Computed values

At the RPBE level, Nb5B6 (No. 65) (cell chosen so that a < b) (remark: not checked against measurements) shows a ballistic conductance per area (across the (111) plane) of 0.579 ×10¹⁵ S/m² and a ballistic conductance per area (mean over all planes) of 0.592 ×10¹⁵ S/m².
According to r2SCAN, Pt3Ge2 (Cmcm) (remark: not checked against measurements; the lattice has imaginary phonons at 295 K in one or more functionals) has a ballistic conductance per area (across the (001) plane) of 0.518 ×10¹⁵ S/m², a ballistic conductance per area (across the (100) plane) of 0.737 ×10¹⁵ S/m², a ballistic conductance per area (across the (010) plane) of 0.494 ×10¹⁵ S/m², a ballistic conductance per area (across the (110) plane) of 0.718 ×10¹⁵ S/m², a ballistic conductance per area (across the (101) plane) of 0.691 ×10¹⁵ S/m² and a ballistic conductance per area (across the (011) plane) of 0.509 ×10¹⁵ S/m².